Simulation summary

With BEEF-vdW on rev-vdW-DF2 geometries, we obtain for an ordered monolayer of the alcohol C10H5F17O (R-OH → RO* + ½ H2, R = 1H,1H,2H,2H-perfluorodecyl) on clean Cu(111) single-crystal surface (3.04 molecules/nm², 1 per cell) (remark: not checked against measurements) a reaction energy per molecule relative to the uncoated surface and gas-phase molecules (negative = favorable) of -0.79 eV and a work function of the surface without the monolayer of 4.98 eV.

With BEEF-vdW on rev-vdW-DF2 geometries, we obtain for an ordered monolayer of the phosphonic acid C12H27O3P (R-PO(OH)2 → RPO3* + H2, R = dodecyl) on clean Ni(111) single-crystal surface (3.21 molecules/nm², 1 per cell) (remark: not checked against measurements) a reaction energy per molecule relative to the uncoated surface and gas-phase molecules (negative = favorable) of -1.05 eV and a work function of the surface without the monolayer of 5.28 eV.

With BEEF-vdW on rev-vdW-DF2 geometries, we obtain for an ordered monolayer of the alcohol C4H10O (R-OH → RO* + H*, R = butyl, H* on a surface anion) on bare rutile TiO2(110) (2.61 molecules per nm², 1 per cell) (remark: not checked against measurements; sensitive to the slab's thickness) a reaction energy per molecule relative to the uncoated surface and gas-phase molecules (negative = favorable) of -1.04 eV.

With rev-vdW-DF2, we obtain for an ordered monolayer of the aminosilane C16H37NSi (O-H* + R-SiMe2(NMe2) → O-SiMe2R* + HNMe2, R = dodecyl) on 4H-SiC(0001), with one OH on each top Si atom (2.44 molecules/nm², 1 per cell) (remark: not checked against measurements; on the hexagonally stacked one of this polytype's two terraces) a reaction energy per molecule relative to the uncoated surface and gas-phase molecules (negative = favorable) of -0.90 eV and a ΔE_rxn per unit area (vs uncoated surface + gas, negative if exothermic) of -2.2 eV/nm².